At the HSE06 level, the (100) surface of HgZnTe2 in Pna21 (7.7 Å film) shows an electron affinity χ of 3.72 eV.
According to r2SCAN+D3(BJ)-ATM, scrutinyite-type tin dioxide(110) surface (3.7 Å thick) has an electron affinity χ of 5.73 eV. Experimentally, SnO2 (P42/mnm) has an electron affinity of 4.8 eV.
According to HSE06, ordered Cd0.4Zn0.6S0.8Se0.2(100) surface in Imm2 (3.9 Å thick) has an electron affinity χ of 3.21 eV.
According to HSE06, InAl2BAs4(11-20) surface in R3m (7.9 Å thick) has an electron affinity χ of 3.88 eV.
At the LDA level, vacancy-ordered double perovskite cesium tellurium bromide(111) surface (6.3 Å thick) shows an electron affinity χ of 3.95 eV.
According to HSE12s, rubidium aluminate(110) surface in I-42d (4.0 Å thick) has an electron affinity χ of 1.56 eV.
According to SCAN+rVV10, Tl5BiSe4(010) surface in C2/m (8.6 Å thick) has an electron affinity χ of 3.64 eV.
According to r2SCAN+SOC, a sheet of HfSe3 has an electron affinity χ of 4.77 eV.